Simulation summary

revPBE run on SnGeS2, 2D form finished: energy of mixing from GeS and SnS as such sheets = 1.737 meV/atom